| formula | case | functional | remark | result |
|---|---|---|---|---|
| amorphous InGaZnO4 | Zn atom (bonded to 5 O; to 4 O without the defect; 3.43 Å from the defect) at an O vacancy holding one H (charge -1; as H on metal; the missing O was bonded to 2 In and 2 Zn; nearest metals Zn at 1.6 Å, Zn at 2.2 Å, In at 2.3 Å, In at 2.6 Å and Zn at 3.1 Å) | r²SCAN | not checked against measurements; a learned potential made the glass; it may ionize in a larger cell; metals trap two of the electrons, and in HSE06 such forms are almost never as stable as charge +1; includes a lasting rearrangement of the glass; without the cell's charged background, about 0.2 eV higher per unit of positive charge; with the core hole its sign may differ | initial-state Zn 1s core-level binding energy shift relative to the Zn average in the defect-free film 0.21 eV; initial-state Zn 1s core-level binding energy shift relative to the same atom in the defect-free structure 0.11 eV |
| methylated amorphous SiO2 (a model of SiOCH), with 2.8 Si-CH3 and 1.4 OH per nm², carrying the product of O-H* + RuCpEt(CO)2 → O-RuEt(CO)2* + CpH | reaction RuEt(CO)2* + H2 → RuH(CO)2* + C2H6, 1.45 nm² cell, gas at 10 Pa | transition-state theory on HSE06-D3(BJ)//r²SCAN+rVV10 | not checked against measurements; one patch of a glass that a learned potential made; the adsorbed molecule has a nearly broken bond; the slab may have a lower form | log₁₀ of the net reaction rate per surface site (s⁻¹) at 150 °C, side reactions ignored 1.2; log₁₀ of the net reaction rate per surface site (s⁻¹) at 250 °C, side reactions ignored 1.3; log₁₀ of the net reaction rate per surface site (s⁻¹) at 350 °C, side reactions ignored 1.4; log₁₀ of the net reaction rate per surface site (s⁻¹) at 450 °C, side reactions ignored 1.4 |